Simulation summary

| formula | space group | system | functional | remark | result |
|---|---|---|---|---|---|
| rutile GeO₂ | P4₂/mnm | Sb_Ge-Si_Ge pair, in the q = +1 charge state | DFT (r2SCAN) | such values missed their lab check | Ge 2p XPS binding energy shift from the pristine host (initial-state approximation, one atom 4.2 Å away from the defect center) 0.24 eV; Ge 2p XPS binding energy shift from the pristine host (initial-state approximation, one atom 4.4 Å away from the defect center) 0.38 eV |
| zinc-blende GaAs | - | Si_As-V_Ga pair, minimum-energy configuration at every charge state | hybrid DFT (HSE06) | the pair may not be bound | (3-/2-) level relative to the valence band maximum 1.15 eV; shift per unit pressure of the (-2/-3) defect level measured from the valence band edge, E_T − E_V 4 meV/GPa; pressure coefficient of E_C − ε(-2/-3) 113 meV/GPa |
| α-cristobalite SiO₂(101) surface with 4.9 single silanol groups per nm² | - | band of the antisymmetric C-H stretch of CH3 bonded to Hf (2 modes per cell) at the reacting site after the step O-H* + Hf(MeCp)2Me(OMe) → O-Hf(MeCp)2Me* + MeOH, cell area 1.6 nm² | r2SCAN+rVV10 | not checked against measurements; the product may have lower forms | infrared intensity I_⊥ (per cell, field perpendicular to the surface plane) 9.3 km/mol |
| GaN | P63mc | B on Ga's site at the threading edge (a-type) dislocation, Burgers vector 1/3⟨11-20⟩, line along [0001], glide plane (1-100), core structure: 5/7 ring, one defect per 10.4 Å of line | DFT (r2SCAN) | - | nearest-neighbor distance of B at the dislocation core, charge state 0 1.40 Å; net atomic charge of B at the dislocation core from Löwdin population analysis, charge state 0 0.30 e; core-centre distance of the minimum-energy site, charge 0 1.6 Å; percentage excess in Voronoi volume, in the pristine core, at its preferred site in charge state 0 12.8 % |